Computed values

Li2Mg5In2O9 [Cm], interstitial H; the study of a defect in DD-RSH-CAM (with r2SCAN+rVV10's lattice and size correction); EA − E_VBM of the defect (DD-RSH-CAM) 5.77 eV; distance of the deepest charge transition level from the closer band edge, calculated with DD-RSH-CAM 0.56 eV; depth of the hydrogen interstitial donor level below the conduction band edge, from DD-RSH-CAM 0.56 eV; DD-RSH-CAM defect formation energy of the +1 hydrogen interstitial at the valence band edge (relative to gaseous H2) -2.83 eV
Cd3ZnTe4 [P-43m], interstitial H; the study of a defect in DD-RSH-CAM (with r2SCAN+rVV10's lattice and size correction); EA − E_VBM of the defect (DD-RSH-CAM) 1.35 eV; distance of the deepest charge transition level from the closer band edge, calculated with DD-RSH-CAM 0.77 eV; depth of the hydrogen interstitial donor level below the conduction band edge, from DD-RSH-CAM 0.77 eV; DD-RSH-CAM defect formation energy of the +1 hydrogen interstitial at the valence band edge (relative to gaseous H2) 0.98 eV
Ag4HgGe2S7 [Cc, monoclinic], point defect H_i; the study of a defect in DD-RSH-CAM (with r2SCAN's lattice and size correction); EA − E_VBM of the defect (DD-RSH-CAM) 1.82 eV; distance of the deepest charge transition level from the closer band edge, calculated with DD-RSH-CAM 0.30 eV; depth of the hydrogen interstitial donor level below the conduction band edge, from DD-RSH-CAM 0.30 eV; DD-RSH-CAM defect formation energy of the +1 hydrogen interstitial at the valence band edge (relative to gaseous H2) -0.23 eV